ordered W0.5Mo0.5SSe [No. 8], neutral V(W), 36-site supercell by r²SCAN+D3(BJ) → mean outward shift of the defect site's first shell of neighbours 0.014 Å, largest shift of a host atom 0.135 Å